WS2:Nb ([Nb] = 10^17 cm⁻³, growth temperature 700 °C, anion share 0) by r2SCAN -> log10 of the holes per cm³ 16.80, acceptor level 0.110 eV, supersaturation -0.977 eV